compound  space group  case  theory  remark  result
LiSrSb  P6₃/mmc  -  r²SCAN+rVV10  -  hole mass in the heaviest direction 0.803 mₑ; holes' distance to the next band at their edge 0.11 eV; limited density-of-states mass of the electrons 1.19 mₑ
Mo₂PdAl₂B₂  Cmmm  -  PBEsol  -  mean linear thermal expansion at 300 K in the full quasi-harmonic approximation by PBEsol 8.6 10⁻⁶/K; share of the positive part of the expansion at 300 K that modes with a negative Grüneisen parameter cancel, by PBEsol 0.0 %
WSi2N4  P63/mmc  -  r²SCAN  -  density 6.71 g/cm³; energy above competing phases -74 meV/atom; cohesive energy 6.32 eV/atom
Zr2TiMoGa2  Immm  -  linear response in r²SCAN  -  electron-phonon coupling λ 0.47
Na₂O₂  P6̄2m  -  r²SCAN+rVV10 with independent particles and HSE06's gap, at long wavelengths  -  long-wave birefringence by independent particles 0.214; long-wave refractive index by independent particles 1.53
ScTa₃N₆  R3̄  -  r²SCAN  -  volume 11.7 Å³ per atom
TcIr₃PtBe₃  P4mm  pair: Ir Pt  a learned potential  -  cost of the cheapest exchange of two atoms by a learned potential, in cells that it relaxed and DFT didn't -0.12 eV; height of the lowest other order in the smallest cells, or in any if it lies clearly below the crystal, by a learned potential, in cells that it relaxed and DFT didn't -5 meV per atom
Na₂CdSiS₄  I4̄  -  DD-RSH-CAM with spin-orbit coupling  -  calculated excess of the least direct gap over the band gap by DD-RSH-CAM 0.27 eV
Mg₄Zn₃  P6/mmm  -  r²SCAN  -  energy of formation -0.07 eV per atom
Mg2ScTaO6  R3  gap: G0W0  the Bethe-Salpeter equation (on r²SCAN's bands)  -  binding energy of the lowest singlet exciton by the Bethe-Salpeter equation 1.371 eV; height of the first bright exciton above the lowest singlet 55 meV; total oscillator strength of the first bright exciton 0.47 per nm³; best-polarised oscillator strength of the first bright exciton 0.7 per nm³; height of the lowest singlet exciton above the lowest triplet 185.7 meV
PbGa₂SiS₆  P1  -  r²SCAN+rVV10  -  bulk modulus 22 GPa
PbLaO2Cl  Cmcm  -  a fit to the RPA's screening (on r²SCAN's bands)  -  inverse range of the screening 1.31 Å⁻¹
Be₈P₂Se₅  P4₂/nmc  -  r²SCAN+rVV10 with independent particles and HSE06's gap, where absorption reaches 1 per μm  1.08 eV above the gap  photon energy at which absorption reaches 1 per μm 2.80 eV
Li₁₂Zn₃Al₃Sn₂  Imm2  wavelength: 800, thickness: 10  PBEsol  -  least plasma energy over polarisations 3.34 eV; ratio of the second-greatest to the greatest of the three principal plasma energies 0.99; width of the clear window above the lowest plasmon 0.00 eV; reflectance at 800 nm 79 %; plasmonic quality −ε1/ε2 at 800 nm 2.22; lightness L* 67
Li4BeP2  P-4m2  -  a calculation of effective masses (r²SCAN on HSE06's structure, without spin-orbit coupling)  -  mean hole mass in r2SCAN 0.43 mₑ; density-of-states mass of the electrons 1.01 mₑ; electron mass in the lightest direction 0.45 mₑ; electron mass in the heaviest direction 0.75 mₑ; electrons' distance to the next band at their edge 0.00 eV; density-of-states mass of the holes 1.87 mₑ
KLiSe  P4/nmm  -  HSE06  -  calculated least direct gap 3.55 eV